[RPBE] B on the Si site at the (101) twin boundary in MnP-type NiSi, areal solute density 0.99 atoms/nm² (remark: not checked against measurements; a lower structure may exist): lowest segregation energy relative to the same kind of site in bulk NiSi (negative if bound) = -0.17 eV